Computed values

At the vdW-DF3-opt2 level, the (1 0 0) facet of InTi₃ (space group I4/mmm, No. 139) (thickness t = 6.0 Å) shows a density of states within about 0.2 eV of the Fermi level of 1.707 states/eV per atom.